Computed values

When a Zn atom (bonded to 4 O and 1 H; to 4 O without the defect; 2.19 Å from the defect) at an O vacancy holding two H (charge 0; as two H on metals; the missing O was bonded to 1 In, 1 Ga and 2 Zn; nearest metals Ga at 1.8 Å, Zn at 2.1 Å, In at 2.4 Å, Zn at 2.6 Å and Ga at 3.3 Å) in amorphous In-Ga-Zn-O (In:Ga:Zn = 1:1:4) is calculated with r2SCAN (remark: not checked against measurements; a learned potential made the glass; with the core hole its sign may differ), the initial-state Zn 1s binding-energy shift (relative to its element's mean in the defect-free film) is 0.03 eV and the initial-state Zn 1s binding-energy shift (relative to the same atom without the defect) is 0.00 eV. When Y diffusion via vacancies in RhAl (rhodium aluminide) in Pm-3m, cubic (occupying the Al lattice site, associated with a missing Al atom) is calculated with PBEsol on r2SCAN geometries (remark: not checked against measurements), the solute-vacancy binding energy (positive if they attract) is 0.08 eV. When the complex formed by a Na substitutional on Zn and a Li substitutional on Zn (NaZn–LiZn) in zincite (zinc oxide) (charge -1, spin 1/2, about C1 symmetry, nucleus: Zn with 4 O at 1.95 to 1.99 Å, 1.99 Å from the atom with the most spin) is calculated with PBEsol on HSE06 geometries (remark: the isotropic part lacks core polarization), the isotropic ⁶⁷Zn hyperfine coupling a is -14.0 MHz and the axial ⁶⁷Zn hyperfine coupling b (A∥ = a + 2b) is -2.19 MHz. When a single Rh adatom on the Pd(100) surface is calculated with transition-state theory on r2SCAN+rVV10 with PBEsol's prefactor (remark: this method missed its lab check on barriers; the slab's magnetism may be an artefact; the prefactor is assumed, and may be tenfold off), the rate per path of exchange with a surface atom (25 °C) is 0.16 s⁻¹, the rate per path of exchange with a surface atom (100 °C) is 74 s⁻¹, the rate per path of exchange with a surface atom (250 °C) is 83000 s⁻¹ and the rate per path of exchange with a surface atom (400 °C) is 4.1e+06 s⁻¹. We ran HSE06 on r2SCAN geometries on an O atom (bonded to 2 In and 1 Ga at 1.88 to 2.06 Å) in amorphous indium-gallium oxide (1:2 In:Ga) (quenched structure 3, no defects) (remark: such values missed their lab check; a learned potential made the glass) and found that its quadrupole coupling C_Q of ¹⁷O is 5.70 MHz. We ran DD-PBE0 on HSE06 geometries on the complex formed by a Li substitutional on Al and a Hf substitutional on Al (LiAl–HfAl) in 2H-aluminum nitride (charge 0, spin 1/2, about C1 symmetry, nucleus: Al with 4 N at 1.87 to 1.91 Å, 1.91 Å from the atom with the most spin) and found that its quadrupole coupling eQVzz/h of ²⁷Al is 5.81 MHz and its net spin on the atom (in its Voronoi cell) is 0.001 electrons. We ran LC-ωPBE-D3(BJ)/SMD//B3LYP-D4 with no outer waters and a literature proton hydration energy on the dissociation of aqueous [Mn(C4H4O6)(H2O)3] into H⁺ and [Mn(C4H3O6)(H2O)3]⁻ (ligand, in any protonation state: L-tartrate) (remark: the same calculation in ωB97M-V/SMD missed its lab check; the method's mean absolute error on like measurements is 4.1 log units) and found that its pKa at 25 °C is 14.0. When Ge- and Ce-codoped o-Hf0.5Zr0.5O2 (Pca2₁), Ge at 3.12% and Ce at 3.12% of the cation sublattice (fully relaxed at zero stress, one Hf15Zr15GeCeO64 special quasirandom structure, uniform switching path that exchanges the polar and spacer layers) is calculated with r2SCAN+rVV10 (remark: another path to the same state is lower), the volume per cation site (at the transition state) is 35.78 Å³ and the calculated band gap (at the transition state) is 2.6 eV. We ran ωB97M-V//ωB97X-D3(BJ) on gaseous VH(OEt)2 (name: diethoxohydridovanadium) (remark: not checked against measurements) and found that its adiabatic electron affinity is 0.79 eV. When Mg on Hf's site in HfO2 in Pca21 (charge -1, spin 1/2, about C1 symmetry, nucleus: O with 3 Hf at 2.05 to 2.14 Å, 2.83 Å from the atom with the most spin) is calculated with HSE06 (remark: this charge is never the stable one; the electron may be partly the host's own), the net p spin on the atom (in its PAW sphere) is 0.014 electrons. When the gas-phase protolysis SiH(N(CH3)2)3 + CH3OH → Si(N(CH3)2)3(OCH3) + H2 is calculated with ωB97M-V//ωB97X-D3(BJ) (remark: this method missed its lab check on activation energies), the activation enthalpy at 298 K (from separated reactants, singlet path) is 120.5 kJ/mol. We ran PBEsol on GeTe (germanium telluride) in R3m, rhombohedral (polar rhombohedral structure, in compression along [10-10], other stresses relaxed) (remark: past the first instability in r2SCAN) and found that its true compressive stress (at 10% compressive strain) is 5.99 GPa, its true compressive stress (at 12% compressive strain) is 6.33 GPa, its true compressive stress (at 13% compressive strain) is 6.40 GPa, its true compressive stress (at 14% compressive strain) is 6.47 GPa, its true compressive stress (at 16% compressive strain) is 6.73 GPa and its true compressive stress (at 18% compressive strain) is 7.12 GPa. When an O vacancy with added NH near the interface of amorphous SiO2 on amorphous InGaZnO4 (6.4 Å into the amorphous InGaZnO4 from interface 1) is calculated with HSE06 (remark: one site in one model; a nearby site is lower; a lower state of another sort isn't counted; a lower structure may be missing; the passivant doesn't stay bonded at the defect; includes a wider rearrangement of the stack; an unsure charge correction; not checked against measurements), the passivation reaction energy (negative if exothermic) exchanging atoms with N2 molecules and H2 molecules (Fermi level at mid-gap of amorphous InGaZnO4) is -0.79 eV and the passivation reaction energy (negative if exothermic) from NH3, releasing H2 (Fermi level at mid-gap of amorphous InGaZnO4) is 0.32 eV. We ran rev-vdW-DF2 on Ir(acac)3 adsorbed on Ir(111) precovered with 3.7 NH per nm² (1.61 nm² cell, acac: acetylacetonate) (remark: the layer has a lower arrangement that the search missed; the search may have missed a lower arrangement of the layer) and found that its net Bader charge on the adsorbate is -0.68 e and its work function change on adsorption is -0.98 eV. When an O atom (bonded to 2 In and 2 Zn; 3.94 Å from the defect) at interstitial H (charge -1; as a hydroxyl; nearest metals Zn at 2.3 Å, Zn at 2.4 Å, In at 2.4 Å, Zn at 2.5 Å and Ga at 3.3 Å) in amorphous In-Ga-Zn-O (In:Ga:Zn = 2:1:2) is calculated with HSE06 on r2SCAN geometries (remark: such values missed their lab check; a learned potential made the glass; it may ionize in a larger cell; metals trap two of the electrons, and in HSE06 such forms are almost never as stable as charge +1), the quadrupole coupling C_Q of ¹⁷O is 2.25 MHz. When one additional O atom incorporated in an amorphous NbN matrix (mean over supercells, 50 % occupancy of the lowest-energy site vs. ideal triplet O2 gas) is calculated with RPBE on rescaled r2SCAN geometries (remark: not checked against measurements; a most stable site has a host atom moved to another place, and a lower one may have been missed; a cell of the glass isn't fully settled; a learned potential made the glass), the log10 of the gas pressure in bar (25 °C) is -104.1, the log10 of the gas pressure in bar (100 °C) is -81.3 and the log10 of the gas pressure in bar (400 °C) is -41.0. We ran DD-RSH-CAM on a Si substitutional on S (SiS) in orthorhombic antimony trisulfide (Wyckoff 4c, CN = 3 (Sb), d_avg = 2.75 Å) (remark: a lower state may be missing; a further charge may be stable) and found that its highest stable charge is 4 e and its lowest stable charge is -2 e. We ran HSE06 ΔSCF on r2SCAN+rVV10 geometries on a Cl atom (in Cl4Ta; bonded to Ta; one of 4 alike) of the adsorbed product of the step N-H* + TaCl5 → N-TaCl4* + HCl on β-Si3N4(0001) slab terminated by 6.0 NH2 and 6.0 NH per square nanometer of surface (at a coverage of 0.67/nm²) (remark: its lab check passed, but had no case like this; the product may have lower forms) and found that its core-level Cl 2p3/2 binding energy (from the vacuum level of the adsorbate-free surface, calibrated to one measured line) is 202.40 eV. When an Ir atom dissolved interstitially in amorphous InGaZnO4 (Fermi level in the centre of the gap) is calculated with PBEsol on r2SCAN geometries (remark: not checked against measurements; a learned potential made the glass; charge or spin leaves the guest in some cells), the most stable charge state is 3 e. When a Si atom (bonded to H and 3 Cl) of gaseous trichlorosilane (SiHCl3) (in the isolated-molecule limit) is calculated with all-electron r2SCAN ΔSCF on r2SCAN+rVV10 geometries, the core-level Si 2p3/2 binding-energy shift (relative to Si bonded to 4 H in gaseous SiH4) is 2.27 eV. We ran r2SCAN+rVV10 on a wurtzite Al0.67Sc0.33N(0001) film sandwiched between Ti-terminated TiN(111) electrodes under short-circuit conditions (8 cation planes thick, ordered alloy with zigzag chains of the rarer cation, rock-salt TiN strained to fit the film, single domain, with Mg in place of all the outermost cations at its top interface, polarized toward the top interface, at the interface that the polarization points away from) (remark: not checked against measurements; the electrode is strained by up to 5.6%; an interface reacted) and found that its distance from the film's outermost cations to the electrode's first plane is 2.46 Å, its buckling of the electrode's first plane is 0.08 Å, its Bader charge of the nearer half of the electrode is 5.87 e/nm², its mean Bader charge of the film's outermost N is -2.19 e and its greatest height of the film's N beyond its outermost cations is 0.85 Å. When Si-Si bond cleavage in SiH2(SiH3)-SiH3 (a cluster model of silicon) by HF in aqueous solution (1 M etchant, +4 explicit H2O, direct reaction, no adduct formed) is calculated with DLPNO-CCSD(T)/CBS//B3LYP-D4 plus ωB97M-V/SMD solvation (remark: this method missed its lab check), the Gibbs energy barrier at 25 °C (largest rise from the reactants or any minimum reached first) is 122.0 kJ/mol and the log10 of the Eyring rate per bond in s⁻¹ (25 °C, 1 mol/L of etchant) is -8.6. When the F interstitial (F_i) in cubic scandium oxide is calculated with HSE06 (remark: the guest may have taken a host atom's site; this charge state isn't settled), the distance from the F atom to its nearest neighbour, Sc (charge +3) is 2.12 Å. When fluorine substituting for oxygen in amorphous gallium zinc oxide with Ga:Zn = 1:2 (O site, original bond lengths 1.77 Å (Ga), 1.90 Å (Zn), 1.96 Å (Zn), Fermi energy at the CBM, relative to ½F2 and ½O2) is calculated with DD-PBE0 (remark: a learned potential made the glass; not checked against measurements; one site in one model), the formation energy (charge +1) is -0.01 eV. When an In atom (bonded to 5 O at 2.08 to 2.22 Å) in amorphous indium-zinc oxide (2:1 In:Zn) (quenched structure 5, no defects) is calculated with r2SCAN (remark: such values missed their lab check, which had only other elements; a learned potential made the glass), the quadrupole coupling C_Q of ¹¹⁵In is 124 MHz and the field-gradient asymmetry η is 0.61. We ran RPBE on a near-interface Ge dangling bond backed by three O, GeO2 on Ge(001) (3.7 Å into the amorphous GeO2 from interface 2, total charge 0, reaction: Ge-Cl + H2O → Ge-OH + HCl) (remark: one path at one site in one model; an end point may not be fully relaxed; not checked against measurements) and found that its energy of the initial state relative to the neutral passivated site alone and H2O in the gas is 0.58 eV, its energy of the transition state relative to the neutral passivated site alone and H2O in the gas is 1.15 eV and its energy of the final state relative to the neutral passivated site alone and H2O in the gas is -0.05 eV. When I on Ge's site in diamond-cubic Ge in Fd-3m (charge +1, no free-carrier scattering, 1e20 defects/cm³) is calculated with r2SCAN + T-matrix and Boltzmann transport (remark: this method missed its lab check on dopants that give free carriers; rough, as its electronic state depends on the k-points; sensitive to a small gap between the defect's levels), the mean phonon-defect scattering rate from the force-constant change alone (0.5 THz) is 0.21 ns⁻¹, the mean phonon-defect scattering rate from the force-constant change alone (1 THz) is 4.3 ns⁻¹, the mean phonon-defect scattering rate from the force-constant change alone (1.5 THz) is 84 ns⁻¹, the mean phonon-defect scattering rate from the force-constant change alone (2 THz) is 140 ns⁻¹, the mean phonon-defect scattering rate from the force-constant change alone (3 THz) is 79 ns⁻¹ and the mean phonon-defect scattering rate from the force-constant change alone (4 THz) is 92 ns⁻¹. When the reaction O-SiH2(NMe2)* + NH3 → O-SiH2(NH2)* + HNMe2 (co-reactant's ligand exchange; following O-H* + SiH2(NMe2)2 → O-SiH2(NMe2)* + HNMe2; the grafted Si is bonded to one O of the surface) on α-cristobalite SiO2(101) at a hydroxyl coverage of 4.9 nm⁻² (one OH per silanol Si) (calculated in a cell of 1.63 square nanometers) is calculated with transition-state theory on HSE06-D3(BJ)//r2SCAN+rVV10 (remark: r2SCAN+rVV10 missed its lab check on barriers; a higher saddle may lie on the way), the log10 of the rate of crossing the barrier in s⁻¹ (from the gas at 1 Torr, per free site, 100 °C) is -2.5, the log10 of the rate of crossing the barrier in s⁻¹ (from the gas at 1 Torr, per free site, 200 °C) is -2.0, the log10 of the rate of crossing the barrier in s⁻¹ (from the gas at 1 Torr, per free site, 300 °C) is -1.6, the log10 of the rate of crossing the barrier in s⁻¹ (from the gas at 1 Torr, per free site, 400 °C) is -1.3, the log10 of the rate constant of crossing the barrier in s⁻¹ (from the adsorbed state, 100 °C) is 0.0 and the log10 of the rate constant of crossing the barrier in s⁻¹ (from the adsorbed state, 200 °C) is 2.2. We ran a mean-field microkinetic model on RPBE//rev-vdW-DF2 (worse than guessing on published processes) on thermal ALD of CuAl2 on Al/Cu-terminated θ-CuAl2(101) from Cu(P(CH3)3)(acac), then Al(CH3)3, then H2 (doses: 10 Pa for 2 s then 100 Pa for 10 s then 100 Pa for 10 s, with 5 s purges, acac: acetylacetonate) (remark: this model missed its lab check; growth from the precursor alone may be false; the precursor already loosens a ligand as it lands; the model has no sink for the precursor's carbon, so any that stays limits growth; saturation is unsure, as dense layers rebuild the surface; no growth of CuAl2, with solid C favoured; that may be false, as this functional puts deposition too far uphill) and found that its net Al growth per cycle (100 °C) is 0.00 atoms/nm², its net Cu growth per cycle (100 °C) is 0.0063 atoms/nm², its net Al growth per cycle (200 °C) is 0.00 atoms/nm² and its net Cu growth per cycle (200 °C) is 0.00 atoms/nm². We ran rev-vdW-DF2 on C2H5 adsorbed on the (111) face of rhodium with an existing adlayer of 1.9 EtCp/nm² (1.57 nm² of surface per periodic cell) (remark: this method missed its lab check on clean surfaces) and found that its formation energy (against CH4(g) and H2(g)) is 1.06 eV. When the complex formed by the O self-interstitial and the O self-interstitial (O_i–O_i) in hexagonal lanthanum oxide (charge -1, spin 1/2, about C1 symmetry, nucleus: O with 6 O at 2.41 to 2.65 Å and 6 La at 2.53 to 2.72 Å, part of the defect and with the most spin) is calculated with PBEsol on HSE06 geometries (remark: this charge is never the stable one), the isotropic ¹⁷O hyperfine coupling a is -24.5 MHz, the axial ¹⁷O hyperfine coupling b (A∥ = a + 2b) is -89.3 MHz, the quadrupole coupling eQVzz/h of ¹⁷O is -10.0 MHz and the net spin on the atom (in its Voronoi cell) is 0.593 electrons. When an In atom (bonded to 6 O at 2.09 to 2.51 Å) in amorphous In-Zn oxide (In:Zn = 1:1) (defect-free, quenched sample 5) is calculated with HSE06 on r2SCAN geometries (remark: such values missed their lab check, which had only other elements; a learned potential made the glass), the quadrupole coupling C_Q of ¹¹⁵In is 256 MHz.